Computed values

rSCAN run on PbGe in P63mc finished: density of electronic states g(E) within roughly 0.2 eV on either side of the Fermi level = 0.103 states/eV per atom
mBJ run on monoclinic Al3BiO6 in Pm finished: calculated min. direct gap = 1.702 eV
DFT (PBE) run on trigonal MoSi2C3 in P3m1 (remark: doubtful: the average over energy may be far from the value at the Fermi level itself, and can even change the other way) finished: density of electronic states g(E) within roughly 0.4 eV on either side of the Fermi level = 0.367 states/eV per atom
PET-OMat-S (machine-learned potential) run on trigonal Ga8N5P3 in P3m1 finished: bulk modulus = 110 GPa
PBE+D3(BJ) run on rhombohedral WSSe in R3m finished: volume = 18.6 Å³ per atom
PET-OMAD-S (machine-learned potential) run on monoclinic ordered PbS0.9Se0.1 in C2/m, +3% uniaxial strain along [001] finished: volume = 26.2 Å³ per atom
DFT (PBE) run on rhombohedral Mg7SeTe6 in R-3m, -1.2% biaxial strain in the (0001) plane finished: reciprocal of the direction-averaged inverse hole effective mass = 0.357 m_e, strain energy Es = 2.416 meV per atom, direction-averaged in-plane stress σip (positive for tension) = -1.259 GPa
WC run on rhombohedral Nb2CN in R-3m, +1% biaxial strain in the (10-10) plane finished: density of electronic states g(E) within roughly 0.2 eV on either side of the Fermi level = 0.318 states/eV per atom, average vF = 7.276 10⁵ m/s
DFT (PBEsol) run on VW2N3 in P-6m2 finished: density of electronic states g(E) within roughly 0.2 eV on either side of the Fermi level = 0.475 states/eV per atom
DFT (PBE) run on rhombohedral Zn3Be2Se2Te3 in R3m (remark: doubtful) finished: static dielectric constant κ = 10.8
DFT (PBE) run on hexagonal InScO3 in P6_3/mmc finished: calculated bandgap = 2.20 eV
SevenNet-0+D3(BJ) (machine-learned potential) run on monoclinic Al2GaB3N6 in Cm finished: volume = 8.2 Å³ per atom
r2SCAN meta-GGA run on monoclinic Al2In4P3As3 in Cm finished: average electron effective mass = 0.10 m_e
DFT (PBEsol) run on rhombohedral PtCo3Si4 in R3 finished: volume = 11.5 Å³ per atom
DFT (PBEsol) run on monoclinic Ta4Ge3C in Pm finished: volume = 15.9 Å³ per atom
WC run on monoclinic ordered Sc0.5In0.5N in Cm finished: reciprocal of the direction-averaged inverse hole effective mass = 0.553 m_e